First-principles data

a-InGaZnO<sub>4</sub> at a low density of 5.24 g/cm³, O atom (bonded to 4 In; 3.48 Å from the defect) at an O vacancy with one H 2.6 Å away (charge -1; as H on metal; the missing O was bonded to 2 In and 2 Zn; the metals nearest to the vacant site are In at 1.6 Å, In at 2.0 Å, Zn at 2.2 Å, Zn at 2.3 Å and Ga at 3.4 Å)
functional: LAK on r2SCAN geometries
remark: such values missed their lab check; a learned potential made the glass; metals trap two of the electrons, and in HSE06 such forms are almost never as stable as charge +1
¹⁷O quadrupolar coupling constant C_Q: -2.39 MHz

reaction Al(Me-amd)Cl2* → Al(Me-amd)Cl* + Cl* on Al/Cu-terminated θ-CuAl2(101), Me-amd: N,N'-dimethylacetamidinate
functional: r2SCAN+rVV10//rev-vdW-DF2
remark: the same calculation in rev-vdW-DF2 missed its lab check; an earlier saddle may be higher; no saddle was found on the path
E<sub>a</sub> along the proposed path (from the adsorbed reactant): 0.07 eV
peak energy of the proposed reaction pathway with respect to the gaseous reactant: -1.73 eV

cubic yttrium oxide, (Ge<sub>Y</sub>–Ge<sub>Y</sub>) defect complex, charge -1, spin 1/2, on the Y site with 6 O at a mean 2.28 Å and the Y site with 6 O at a mean 2.28 Å, about C1 symmetry, nucleus: O with 3 Y at 2.15 to 2.24 Å, 2.86 Å from the atom with the most spin
functional: HSE06 hybrid DFT
remark: this charge is never the stable one
¹⁷O Fermi contact term: -55.8 MHz
A<sub>dip</sub>(¹⁷O) (A∥ = A<sub>iso</sub> + 2A_dip): -13.6 MHz
¹⁷O nuclear quadrupole coupling e²Qq/h: -1.87 MHz
quadrupolar asymmetry parameter η<sub>Q</sub>: 0.62
net spin within the atom's Voronoi cell: 0.102 electrons
l = 0 projected spin population in the atom's PAW sphere: 0.007 electrons

AlN(000-1) under H coverage, reaction SiH2Cl2(g) + H* → SiH2Cl* + HCl(g) (exchange with a surface group; the molecule's Cl atom bonds to the surface group's H atom, and the rest of the molecule stays on the surface) at a surface N atom, H on three top atoms in four, 1.00 nm² cell
functional: r2SCAN+rVV10
TS bond length of the new Cl-H bond: 1.65 Å
TS bond length of the scissile Si-Cl bond: 2.84 Å
TS bond length of the scissile N-H bond: 1.32 Å
TS imaginary frequency (lower bound): 979 1/cm

anatase TiO<sub>2</sub>(001) hydroxylated to 4.7 terminal OH groups/nm², Zr atom (in Cl3Zr; bonded to 3 Cl, and to 2 O of the surface) of the adsorbed product of the step O-H* + ZrCl4 → O-ZrCl3* + HCl, coverage 0.78 per nm²
functional: r2SCAN+rVV10
remark: the real surface's full reconstruction is left out; the product may have lower forms
minimum bond distance r<sub>min</sub>(Zr–Cl): 2.36 Å
longest Zr-Cl bond distance: 2.44 Å
length of the shortest bond from zirconium to surface oxygen: 1.95 Å
Zr-O bond length to surface (max): 2.22 Å
vertical position with respect to the top non-H surface atom prior to adsorption: 1.4 Å

reaction Si3H8* → SiH3SiHSiH3* + H* on Si-terminated MnP-type RhSi(011) (axes b < a < c) precovered with 4.4 PF3 per nm², 1.58 nm² cell
functional: harmonic transition-state theory on RPBE//rev-vdW-DF2
decadic logarithm of the reactive sticking coefficient at 300 °C in the absence of blocking by the layer: -23.3

Ti<sub>2</sub>AlC in P6<sub>3</sub>/mmc, F diffusing interstitially, at the highest saddle for diffusion within the (001) plane, F next to 1 Al and 1 Ti, host Al displaced off the lattice sites
functional: r2SCAN meta-GGA
F Bader charge: -0.96 e
F Bader volume: 11.6 Å^3

diamond-cubic germanium in Fd-3m, Cr<sub>i</sub>, charge +1, 5 unpaired electrons
functional: DFT (PBEsol)
remark: the host's gap nearly or wholly closes in this functional; rough, as an atom is too loosely held to be harmonic; sensitive to a small gap between the defect's levels
onsite force constant Φ<sub>ii</sub> of the chromium atom along any direction: 3.1 eV/Å²

ruthenium in P6<sub>3</sub>/mmc, substitutional-interstitial Si-C pair (Si on the Ru site), 96-site supercell, 4.50 Å apart, sharing 1 host neighbour, C beside 6 Ru
functional: r2SCAN meta-GGA
nearest C–Ru separation: 1.98 Å

molybdenum phosphide in P-6m2, Ir<sub>P</sub>
functional: r2SCAN meta-GGA
remark: not checked against measurements
heat of solution of iridium (references: bulk Ir and bulk P): 4.01 eV

SiH<sub>2</sub>Cl<sub>2</sub> on the GaAs(100)-(2×2):As-S dimer surface, coverage 0.78 per nm², intact
functional: r2SCAN+rVV10
remark: not checked against measurements
adsorption energy E<sub>ads</sub> (negative = exothermic): -0.53 eV

clean (001)-oriented monoclinic HfO<sub>2</sub> surface, O atom (in HO2; bonded to H and O, and to Hf of the surface; donating an H bond to O) of reacted H2O2 (split into HO2 (on Hf) and H (on O)), coverage 0.95 per nm²
functional: HSE06 ΔSCF on r2SCAN+rVV10 geometries
remark: not checked against measurements; the surface is metastable, as it has a lower form; other products may be lower; less sure, as electrons probably drifted into a level that the hole pulls down
shift in oxygen 1s binding energy from that of oxygen bonded to hydrogen and oxygen in H<sub>2</sub>O<sub>2</sub> vapor: -1.67 eV

rutile TiO<sub>2</sub> supercell (16 formula units) with 1 Be and 1 W substituting for Ti atoms, lowest arrangement found, stress-free, space group P1, the ideal rutile cell's axes a ≤ b
functional: PBEsol on r2SCAN+rVV10 geometries
remark: not checked against measurements; the rutile cell is partly reconstructed; the rutile cell can't hold a distortion that may lower it
mean Born effective charge Z*<sub>aa</sub> of Be: 2.26 e
average Be Born charge Z* parallel to b: 1.88 e
Born effective charge along c averaged over all Be ions: 2.71 e
mean Born effective charge Z*<sub>aa</sub> of O: -2.91 e
average O Born charge Z* parallel to b: -2.97 e
Born effective charge along c averaged over all O ions: -3.42 e

gallium antimonide-I, Cu diffusing interstitially, path: the lowest for long-range travel, charge +1
functional: DFT (PBEsol)
remark: not checked against measurements
migration barrier E<sub>m</sub>: 0.17 eV

CH2CH2I adsorbed on Mo(110) precovered with 10.7 O per nm², 1.12 nm² cell
functional: rev-vdW-DF2
remark: the layer rearranges into a higher form than its reference, and a lower one may exist; the layer has a lower arrangement that the search missed
net adsorbate charge (Bader partitioning of the electron density): -0.14 e
change in surface work function after adsorption: -0.82 eV
maximum harmonic vibrational wavenumber of the adsorbate: 3050 1/cm

rhombohedral barium titanate, Pb<sub>Ti</sub>, in the growth that favours it most, with chemical potentials relative to the elements of -1.38 eV for Pb and -8.87 eV for Ti
functional: r2SCAN with HSE06 band edges
remark: not checked against measurements
formation energy at the VBM for charge state 0: 0.25 eV
formation energy at the VBM for charge state -1: 3.33 eV
formation energy at the VBM for charge state -2: 6.05 eV
defect formation energy at mid-gap: 0.25 eV

non-crystalline In–Ga–Zn oxide with [In]:[Ga]:[Zn] = 1:1:2, In atom (bonded to 5 O; 2.66 Å from the defect) at interstitial H (charge +1; as a hydroxyl; nearest metals Zn at 2.5 Å, Zn at 2.5 Å, In at 2.7 Å, In at 2.7 Å and In at 2.7 Å)
functional: r2SCAN meta-GGA
remark: such values missed their lab check, which had only other elements; a learned potential made the glass; includes a lasting rearrangement of the glass
C_Q (e²qQ/h) of ¹¹⁵In: -248 MHz
η<sub>Q</sub>: 0.75

(0001)-oriented β-Si<sub>3</sub>N<sub>4</sub> with 6.0 F per nm² and 6.0 NH per nm², Cl atom (bonded to Al; accepting an H bond from N) of intact adsorbed AlMe2Cl, coverage 0.67 per nm²
functional: r2SCAN on r2SCAN+rVV10 geometries
Bader effective charge of chlorine in the ground state: -0.81 e
atoms-in-molecules (AIM) charge on Cl with the core vacancy present and its charge counted: 0.00 e
change in adsorbate Bader electron population from the ground state to the core-hole state (overestimates electron transfer): 0.08

gold diffusion in bulk face-centered cubic rhodium
functional: RPBE
remark: the same calculation in r2SCAN missed its lab check
diffusion activation energy Q, including any defect formation: 3.19 eV

TiN(001)/amorphous Al<sub>2</sub>O<sub>3</sub>/TiN(001) with an excess of 5.2 O atoms nm⁻², added O atom (bonded to 6 Ti at 2.17 to 2.21 Å; 4.3 Å into the electrode from the electrode's outer plane) at O on N's site (4.3 Å into the electrode from the electrode's outer plane) in a stack
functional: r2SCAN ΔSCF
remark: atoms' shifts narrowly missed their lab check; one small model of the interface; the stack has a lower, rebuilt form
O 1s XPS peak position in binding energy (E<sub>F</sub> = 0, calibrated to one measured peak): 531.56 eV

4H-SiC(0001), with one OH on each top Si atom, ordered monolayer of the silanetriol C7H10O3Si (O-H* + R-Si(OH)3 → O-Si(OH)2R* + H2O, R = benzyl), 3.49 molecules per nm², 2 per cell
functional: rev-vdW-DF2
remark: not checked against measurements; on the hexagonally stacked one of this polytype's two terraces; the silanes aren't cross-linked
average reaction energy per adsorbate (uncoated surface and gas as reference, negative = favourable): -0.80 eV
reaction energy per unit area relative to the uncoated surface and gas-phase molecules (negative = favorable): -2.8 eV/nm²

gas-phase reaction Mo(CO)5(CNMe) → Mo(CO)4(CNMe) + CO, CNMe: methyl isocyanide
functional: a collision-limit estimate on CCSD(T)//PBE0-D3(BJ)
remark: not checked against measurements
upper-bound log10 k(p→∞) at 200 °C, with k in s⁻¹: 1.0
upper-bound log10 k(p→∞) at 300 °C, with k in s⁻¹: 4.1
upper-bound log10 k(p→∞) at 400 °C, with k in s⁻¹: 6.2

α-cristobalite SiO2(101) with 4.9 single silanols per nm², etch step (*NH)Si(CH3)3 + H2O(g) → *NH2 + Si(CH3)3(OH)(g) (H2O breaking the last Si-N back bond), 1.63 nm² cell
functional: transition-state theory on r2SCAN+rVV10
remark: this method missed its lab check on barriers; a lower path may exist
decadic logarithm of the barrier-crossing frequency per vacant site in s⁻¹ from the gas at 1 Torr and 250 °C: -5.0
decadic logarithm of the barrier-crossing frequency per vacant site in s⁻¹ from the gas at 1 Torr and 600 °C: -2.6
log10 of the forward rate constant (s⁻¹) at 25 °C, starting from the adsorbed reactant: -10.2
log10 of the forward rate constant (s⁻¹) at 250 °C, starting from the adsorbed reactant: -1.1
log10 of the forward rate constant (s⁻¹) at 600 °C, starting from the adsorbed reactant: 3.7

2H-CdSe (P6₃mc) with I substituting for 1.39% of the Se, 2.4×10²⁰ cm⁻³, periodic array of neutral dopants, at the undoped r2SCAN+rVV10 lattice, no spin-orbit coupling
functional: LAK on r2SCAN geometries
remark: not checked against measurements
rms electron–impurity matrix element times supercell volume at momentum transfer 0.30 Å⁻¹, 0.56 eV from the band edge: 100 eV Å³

O vacancy near the Al<sub>2</sub>O<sub>3</sub>/As-terminated GaAs(001) interface, 2.5 Å into the amorphous Al2O3 from interface 1, the upper As-terminated (001) face of GaAs against Al2O3, at a site bonded to 3 Al
functional: HISS
remark: one site in one model; shallow levels aren't counted
charge state stable throughout the band gap of GaAs: 0.00 e

amorphous gallium zinc oxide (1:2 Ga:Zn) with one O replaced by Cl, mean over sites
functional: HSE06 hybrid DFT
remark: a learned potential made the glass; not checked against measurements; a lower hop is often missed; one hop doesn't show how mobile it is
minimum single-hop activation energy for Cl migration, q = +1: 1.86 eV

the aqueous oxidation of the Si-Si bond of SiH(SiH3)(OH)-SiH3 (a cluster model of silicon) by ClO⁻, 3 further explicit waters, etchant at 1 mol/L, one-step oxidation
functional: r2SCAN-D4/SMD//B3LYP-D4
remark: this method missed its lab check
free energy of the pre-reaction complex with respect to the isolated reactants at 25 °C: 8.9 kJ mol⁻¹
Gibbs energy of the transition state relative to the separated reactants (2 Si-O bonds form, Si-Si breaks and O-Cl breaks, 25 °C): 36.0 kJ/mol
ΔG of the product complex vs. separated reactants (25 °C): -478.7 kJ mol⁻¹

α-Al2O3, Al-site Bi, charge -1, spin 1/2, about C3 symmetry, nucleus: O with 3 Al at 1.81 to 1.91 Å and 1 Bi at 2.14 Å, 2.14 Å from the atom with the most spin, mean of 3 alike
functional: PBEsol on HSE06 geometries
¹⁷O Fermi contact term: -0.13 MHz
A<sub>dip</sub>(¹⁷O) (A∥ = A<sub>iso</sub> + 2A_dip): -3.55 MHz
¹⁷O nuclear quadrupole coupling e²Qq/h: -2.07 MHz
net spin within the atom's Voronoi cell: 0.030 electrons

non-crystalline Ga-Zn oxide of metal composition Ga:Zn = 1:1, 13 non-hydroxyl O atoms (those within 4 Å of the defect) at interstitial H (charge +1; as a hydroxyl; nearest metals Zn at 2.4 Å, Zn at 2.4 Å, Zn at 2.6 Å, Ga at 2.7 Å and Zn at 2.7 Å)
functional: r2SCAN meta-GGA
remark: not checked against measurements; a learned potential made the glass; includes a lasting rearrangement of the glass; without the cell's charged background, about 0.2 eV higher per unit of positive charge
initial-state contribution to the mean oxygen 1s binding-energy shift from the same atoms in the absence of the defect: -0.02 eV

rutile SnO2 in P42/mnm, C on O's site, net spin 0 μB at charge +4 and 1 μB at charge +3, in a metastable form at charge +3
functional: DD-r2SCAN
remark: it has rearranged away from the named sites; one charge is never the lowest (negative U); the same atoms are lower as another defect; an unsure charge correction; such values missed their lab check
lattice relaxation energy in charge state +4, starting from the relaxed structure of charge state +3: 1.13 eV
Huang-Rhys parameter for charge state +4, from the relaxed geometry of charge state +3: 37
effective vibrational quantum ħΩ at charge +4 along the generalized coordinate Q between charge states +4 and +3: 26 meV
effective vibrational quantum ħΩ at charge +3 along the generalized coordinate Q between charge states +4 and +3: 24 meV
luminescence band width at 0 K for capture of a hole by the defect with charge +3: 0.50 eV

wet-etch step in which aqueous F⁻ breaks the Ga-O bond of the Ga<sub>2</sub>O<sub>3</sub> cluster model Ga(OH)<sub>2</sub>(H<sub>2</sub>O)-OGa(OH)<sub>2</sub>(H<sub>2</sub>O), 3 further explicit waters, etchant at 1 mol/L, a path on which the metal first binds the new group
functional: LC-ωPBE-D3(BJ)/SMD//B3LYP-D4
remark: this method missed its lab check; includes the metal's uptake of water; the metal may hold too few waters; forms with a further bridge, which can be much lower, were left out
activation free energy from the separated reactants to the first transition state (Ga–F bond formation) at 25 °C: 32.6 kJ mol⁻¹

RuO2 in P42/mnm, rutile-type structure, in shear on (110) along [001], other stresses relaxed
functional: r2SCAN meta-GGA
remark: run without spin, though a magnetic state lies lower at the highest stress
E<sub>strain</sub> at shear strain γ = 21%: 173.6 meV atom⁻¹
E<sub>strain</sub> at shear strain γ = 24.5%: 233.8 meV atom⁻¹